compound; symmetry; functional; modulus of rigidity [GPa]; elastic modulus [GPa]
trigonal Al3ZnON3; P3m1; r2SCAN; 105; 267
monoclinic MoNb2O8; P2_1; r2SCAN+rVV10; 63; 155
KMgPO4; P21; r2SCAN; 21; 55
Ti3Rh5B2; P4/mbm; r2SCAN; 102; 267
monoclinic PdMnO4; P2/m; r2SCAN+U; 116; 296
orthorhombic W2Na2O7; Ima2; r2SCAN; 52; 132
trigonal OsRuRe14; P3m1; r2SCAN; 190; 489
hexagonal ZnV3C2; P6_3/mmc; r2SCAN; 135; 330
hexagonal IrLi2Si3; P6_3/mmc; r2SCAN+rVV10; 78; 194
tetragonal RuNa4Si; P4/nmm; r2SCAN; 11; 28
SnGeO4; P21/c; r2SCAN; 118; 302
Cr4Al; R-3m; r2SCAN; 124; 273
tetragonal CdHg2MgSe4; I-42m; r2SCAN+rVV10; 14; 38
cubic MnTa; Pm-3m; PBEsol; 117; 306
hexagonal ZrI2; P6_3/mmc; r2SCAN+rVV10; 17; 43
CsIn3Sb2Te2; I-4m2; r2SCAN+rVV10; 16; 41
chalcopyrite AlLiTe2; -; r2SCAN+rVV10; 14; 37
monoclinic Zn3Hg4Se2S5; C2; r2SCAN; 21; 57
tetragonal Ir2BaB2; I4/mmm; r2SCAN; 67; 167
RuP3; Im-3; r2SCAN; 69; 182
monoclinic In6Te11Se4; Cm; r2SCAN+rVV10; 17; 41
rhombohedral ZnIr2Fe2Ti2Si; R-3m; PBEsol; 124; 317
tetragonal NiNb4Ge; I422; r2SCAN; 100; 256
InSn2Bi; Pmmn; r2SCAN+rVV10; 25; 64
LiSbO2; C2/c; r2SCAN; 19; 45
Tb2MgGe2; P4/mbm; r2SCAN; 61; 146
Zr3Nb2MoO; Fd-3m; PBEsol; 65; 172
orthorhombic Ga3GeSbAs2; Imm2; r2SCAN+rVV10; 44; 107
cubic Ir2Hf; Fm-3m; r2SCAN; 26.9; 77
BaReIrB2; I-4m2; r2SCAN; 45; 118
tetragonal Na3PSe4; P-42_1c; r2SCAN+rVV10; 9; 25
hexagonal NiThSi; P6_3/mmc; r2SCAN; 43.7; 118